* Ni substituting for Ru at the Σ5 (310)[001] symmetric tilt grain boundary in RuAl with the CsCl structure, one segregated atom for every 0.84 nm² of boundary: RPBE (remark: not checked against measurements) impurity segregation energy at the most favourable site with respect to a substitutional lattice site in bulk RuAl (negative = exothermic) 0.15 eV